Simulation summary

We ran ωB97M-V/SMD//B3LYP-D4 with no outer waters on aqueous complex formation ([Pb(H$_{2}$O)$_{6}$]^2+ + SO$_{4}$^2- = [Pb(SO$_{4}$)(H$_{2}$O)$_{3}$] + 3 H$_{2}$O) (ligand, in any protonation state: sulfate) (remark: this method missed its lab check; the method's mean absolute error on like measurements is 8.1 log units) and found that its log K for binding at 25 °C is 11.3 and its standard Gibbs free energy of reaction at 25 °C is -64.6 kJ mol⁻¹. We ran ωB97M-V/C-PCM//B3LYP-D4 with no outer waters on the complexation reaction [InCl$_{5}$(H$_{2}$O)]²⁻ + Cl⁻ = [InCl$_{6}$]³⁻ + H$_{2}$O in water (remark: the same calculation in ωB97M-V/SMD missed its lab check) and found that its log K for binding at 25 °C is -0.2. We ran r2SCAN-D4/SMD//B3LYP-D4 with 12 explicit outer waters on the aqueous-phase ligand exchange [Co(H$_{2}$O)$_{6}$]²⁺ + S$_{2}$O$_{3}$²⁻ → [Co(S$_{2}$O$_{3}$)(H$_{2}$O)$_{5}$] + H$_{2}$O (ligand, in any protonation state: thiosulfate) (remark: the same calculation in ωB97M-V/SMD missed its lab check; the method's mean absolute error on like measurements is 1.9 log units) and found that its log K for binding at 25 °C is 7.9. We ran ωB97M-V/SMD//B3LYP-D4 with 12 explicit outer waters on the aqueous-phase ligand exchange [Cu(H$_{2}$O)$_{4}$]⁺ + C$_{2}$H$_{2}$N$_{3}$⁻ → [Cu(C$_{2}$H$_{2}$N$_{3}$)(H$_{2}$O)$_{2}$] + 2 H$_{2}$O (ligand, in any protonation state: 1,2,3-triazole) (remark: this method missed its lab check; the method's mean absolute error on like measurements is 1.8 log units) and found that its log K for binding at 25 °C is 9.0 and its standard Gibbs free energy of reaction at 25 °C is -51.2 kJ mol⁻¹.